Crystal; Space group; System; Theory; Remark; Result
potassium hexafluorobromate (KBrF6); R-3m; conduction-band electrons; HSE06 + SOC; -; "thermoelectric power at 900 K and a carrier density of 1e+18 cm⁻³ -836 uV/K; thermoelectric power at 900 K and a carrier density of 1e+19 cm⁻³ -638 uV/K; thermoelectric power at 900 K and a carrier density of 1e+20 cm⁻³ -439 uV/K; thermoelectric power at 900 K and a carrier density of 1e+21 cm⁻³ -239 uV/K"
HfTi2Ni4As4; Pm; holes; r²SCAN + SOC; The undoped crystal's own electrons and holes change the coefficient by 10 μV/K or more up to 10²⁰ per cm³ at 300 K, up to 10²¹ at 600 K and up to 10²¹ at 900 K, and the second set's often at heavier doping and lower temperature too. Those values, of which some even have their sign reversed, hang on the overlap, and on giving electrons and holes the same relaxation time. r2SCAN can close a real gap. HSE06 gives these bands no gap; "thermoelectric power at 900 K and a carrier density of 1e+18 cm⁻³ -1 uV/K; thermoelectric power at 900 K and a carrier density of 1e+19 cm⁻³ -1 uV/K; thermoelectric power at 900 K and a carrier density of 1e+20 cm⁻³ 1 uV/K; thermoelectric power at 900 K and a carrier density of 1e+21 cm⁻³ 18 uV/K"
Cu2HgSnSeS3; Cm; p-type carriers; HSE06 + SOC; -; "thermoelectric power at 900 K and a carrier density of 1e+18 cm⁻³ 11 uV/K; thermoelectric power at 900 K and a carrier density of 1e+19 cm⁻³ 488 uV/K; thermoelectric power at 900 K and a carrier density of 1e+20 cm⁻³ 324 uV/K; thermoelectric power at 900 K and a carrier density of 1e+21 cm⁻³ 149 uV/K"
SrIn; Fdd2; conduction-band electrons; HSE06 + SOC; -; "thermoelectric power at 900 K and a carrier density of 1e+18 cm⁻³ -71 uV/K; thermoelectric power at 900 K and a carrier density of 1e+19 cm⁻³ -72 uV/K; thermoelectric power at 900 K and a carrier density of 1e+20 cm⁻³ -82 uV/K; thermoelectric power at 900 K and a carrier density of 1e+21 cm⁻³ -84 uV/K"
lithium hexahydroxostannate (Li2Sn(OH)6); P21/c; conduction-band electrons; HSE06 + SOC; -; "thermoelectric power at 900 K and a carrier density of 1e+18 cm⁻³ -546 uV/K; thermoelectric power at 900 K and a carrier density of 1e+19 cm⁻³ -350 uV/K; thermoelectric power at 900 K and a carrier density of 1e+20 cm⁻³ -167 uV/K"
Na2GeS3; P21/c; holes; HSE06 + SOC; -; "thermoelectric power at 900 K and a carrier density of 1e+18 cm⁻³ 690 uV/K; thermoelectric power at 900 K and a carrier density of 1e+19 cm⁻³ 492 uV/K; thermoelectric power at 900 K and a carrier density of 1e+20 cm⁻³ 298 uV/K; thermoelectric power at 900 K and a carrier density of 1e+21 cm⁻³ 130 uV/K"
orthorhombic TiNiSi; Pnma; holes; r²SCAN + SOC; The undoped crystal's own electrons and holes change the coefficient by 10 μV/K or more up to 10²¹ per cm³ at 300 K, up to 10²¹ at 600 K and up to 10²¹ at 900 K, and the second set's often at heavier doping and lower temperature too. Those values, of which some even have their sign reversed, hang on the overlap, and on giving electrons and holes the same relaxation time. HSE06 gives these bands no gap; "thermoelectric power at 900 K and a carrier density of 1e+18 cm⁻³ -32 uV/K; thermoelectric power at 900 K and a carrier density of 1e+19 cm⁻³ -32 uV/K; thermoelectric power at 900 K and a carrier density of 1e+20 cm⁻³ -28 uV/K; thermoelectric power at 900 K and a carrier density of 1e+21 cm⁻³ 8 uV/K"
AlSiTe; R-3m; conduction-band electrons; r²SCAN + SOC; The undoped crystal's own electrons and holes change the coefficient by 10 μV/K or more up to 10¹⁸ per cm³ at 900 K, and the second set's often at heavier doping and lower temperature too. Those values hang on the gap, and on giving electrons and holes the same relaxation time. r2SCAN usually makes a gap too narrow. HSE06 gives these bands a gap of 1.44 eV; "thermoelectric power at 900 K and a carrier density of 1e+18 cm⁻³ -714 uV/K; thermoelectric power at 900 K and a carrier density of 1e+19 cm⁻³ -543 uV/K; thermoelectric power at 900 K and a carrier density of 1e+20 cm⁻³ -346 uV/K; thermoelectric power at 900 K and a carrier density of 1e+21 cm⁻³ -160 uV/K"